Simulation summary

crystal; space group; system; theory; remark; result; measured
fcc In; -; -; LDA; -; "average DOS within approximately ±0.2 eV of the Fermi level 0.453 states/eV per atom; ⟨vF⟩ 14.60 10⁵ m/s; elastic stiffness constant C11 47.19 GPa; elastic stiffness constant C12 48.86 GPa; elastic stiffness constant C44 9.54 GPa"; -
MnFe7; P2/m; -; WC; -; "average DOS within approximately ±0.2 eV of the Fermi level 0.977 states/eV per atom; spin polarisation of the electronic states near the Fermi level 45.01 %; highest spin magnetic moment among all atomic sites 2.294 μB"; -
CoCuSi4; No. 166; biaxially strained by +4.5% in the (0001) plane; PBE; -; "average DOS within approximately ±0.2 eV of the Fermi level 0.329 states/eV per atom; E(ε) − E(0) 40.40 meV atom⁻¹; mean in-plane stress (negative in compression) 9.707 GPa"; -
Ti3CN2; P-3m1; +1.6% biaxial strain in the (0001) plane; PBEsol; -; "average DOS within approximately ±0.2 eV of the Fermi level 0.383 states/eV per atom; E(ε) − E(0) 8.532 meV atom⁻¹; mean in-plane stress (negative in compression) 9.134 GPa"; -
AuGaSeTe; No. 187; same cell size and shape as InGaSeTe; PBE+D3(BJ); -; average DOS within approximately ±0.2 eV of the Fermi level 0.357 states/eV per atom; -
AlB2-type NbB2; -; -; PBE; -; "average DOS within approximately ±0.2 eV of the Fermi level 0.345 states/eV per atom; ⟨vF⟩ 8.115 10⁵ m/s; direction-averaged Drude plasma frequency 8.405 eV; basal-plane Drude plasma energy ħω_p 8.295 eV; free-carrier plasma energy in the c direction 8.620 eV; direction-averaged resistivity scaling figure of merit (ρ0λ) 6.046 10⁻¹⁶ Ω m²"; -
Zn3SeTe2; No. 164; -; rSCAN; -; average DOS within approximately ±0.2 eV of the Fermi level 0.320 states/eV per atom; -
C15 Mg2La; -; -; AM05; -; average DOS within approximately ±0.2 eV of the Fermi level 0.940 states/eV per atom; -
FeCoPdNi; No. 47; -; PBE; -; "average DOS within approximately ±0.2 eV of the Fermi level 0.683 states/eV per atom; ⟨vF⟩ 3.361 10⁵ m/s; spin polarisation of the electronic states near the Fermi level -59.07 %; highest spin magnetic moment among all atomic sites 2.842 μB"; -
In2NSb; No. 166; -; r²SCAN+rVV10; -; "average DOS within approximately ±0.2 eV of the Fermi level 0.394 states/eV per atom; ⟨vF⟩ 7.243 10⁵ m/s"; -
Ta2Ag; No. 65; same cell size and shape as Mo2Ag; vdW-DF; -; average DOS within approximately ±0.2 eV of the Fermi level 0.797 states/eV per atom; -
ordered Hf0.2Ti0.8N; No. 71; -; PBEsol; -; average DOS within approximately ±0.2 eV of the Fermi level 0.393 states/eV per atom; -
PtNi3Al4; No. 123; -; rSCAN; -; average DOS within approximately ±0.2 eV of the Fermi level 0.393 states/eV per atom; -
Na2NiO2; No. 139; -; PBEsol; "not the ground state; doubtful"; "average DOS within approximately ±0.2 eV of the Fermi level 0.193 states/eV per atom; spin polarisation of the electronic states near the Fermi level -99.98 %"; -
YReOs2Si2; No. 65; under 6 GPa; r²SCAN+rVV10; -; average DOS within approximately ±0.2 eV of the Fermi level 0.634 states/eV per atom; -
Co3Pd2; No. 12; -; LDA (VWN); -; "average DOS within approximately ±0.2 eV of the Fermi level 0.971 states/eV per atom; spin polarisation of the electronic states near the Fermi level -71.53 %; highest spin magnetic moment among all atomic sites 1.808 μB"; -
Ni3PtSi4; No. 6; shear strain of +4.5% between the [100] and [010] directions; LDA; -; average DOS within approximately ±0.2 eV of the Fermi level 0.307 states/eV per atom; -
RuB4; Pnnm; -; PBEsol; -; average DOS within approximately ±0.2 eV of the Fermi level 0.244 states/eV per atom; -
IrCoCu2Al4; No. 35; -; PBE; -; average DOS within approximately ±0.2 eV of the Fermi level 0.094 states/eV per atom; -
CaWO3; No. 221; -; MS2; -; average DOS within approximately ±0.2 eV of the Fermi level 0.324 states/eV per atom; -
InGaCuO4; R3m; +2% uniaxial strain along [0001], other dimensions held; PW91; -; "average DOS within approximately ±0.2 eV of the Fermi level 0.357 states/eV per atom; spin polarisation of the electronic states near the Fermi level -84.66 %; highest spin magnetic moment among all atomic sites 0.603 μB"; -
VFe3N; No. 221; -; LDA; doubtful; "average DOS within approximately ±0.2 eV of the Fermi level 1.269 states/eV per atom; spin polarisation of the electronic states near the Fermi level 0.59 %; highest spin magnetic moment among all atomic sites 0.821 μB"; -
PtCoO2 delafossite; -; -; PBEsol; doubtful; "average DOS within approximately ±0.2 eV of the Fermi level 0.166 states/eV per atom; ⟨vF⟩ 6.384 10⁵ m/s"; -
Hg2AsI; No. 160; -; PBE+D3(BJ); -; average DOS within approximately ±0.2 eV of the Fermi level 0.085 states/eV per atom; -
SnAl7; No. 123; -; PBEsol; doubtful; average DOS within approximately ±0.2 eV of the Fermi level 0.390 states/eV per atom; -
NbBiCl; P3m1; -; LDA; -; "average DOS within approximately ±0.2 eV of the Fermi level 0.566 states/eV per atom; ⟨vF⟩ 4.270 10⁵ m/s"; -
Ir; -; -; r2SCAN; -; "average DOS within approximately ±0.2 eV of the Fermi level 0.882 states/eV per atom; ⟨vF⟩ 8.154 10⁵ m/s; Hill-averaged shear modulus GH 235.8 GPa; E_VRH 586.1 GPa; elastic stiffness constant C11 637.3 GPa; elastic stiffness constant C12 251.4 GPa"; shear modulus 217 GPa, Young's modulus 527 GPa (dynamic), C11 580 GPa (fcc, 298 K), C12 242 GPa (fcc, 298 K)
HfTaN2; No. 187; under 8 GPa; PBEsol; -; "average DOS within approximately ±0.2 eV of the Fermi level 0.311 states/eV per atom; ⟨vF⟩ 5.089 10⁵ m/s"; -
TaW2N3; P-6m2; -; PBE; -; average DOS within approximately ±0.2 eV of the Fermi level 0.420 states/eV per atom; -
La2FeCoSi2; No. 115; -; LAK; doubtful: the average over energy may be far from the value at the Fermi level itself, and can even change the other way; average DOS within approximately ±0.2 eV of the Fermi level 0.482 states/eV per atom; -
TaSnS4; No. 10; -; rev-vdW-DF2; -; average DOS within approximately ±0.2 eV of the Fermi level 0.401 states/eV per atom; -
BaSrV2S6; No. 187; -; RPBE; -; "average DOS within approximately ±0.2 eV of the Fermi level 0.669 states/eV per atom; spin polarisation of the electronic states near the Fermi level 79.24 %; highest spin magnetic moment among all atomic sites 0.961 μB"; -